Simulation summary

Formula	Symmetry	Case	Method	Remark	Result
Ge2Hf2Ta (100) surface	P4/mbm, tetragonal	d_slab = 10.3 Å	PBEsol	-	electron work function 4.09 eV
Sc5RhAg4	P4/mmm	-	optB88-vdW	doubtful	DOS within ~0.2 eV of E_F 0.881 states/eV per atom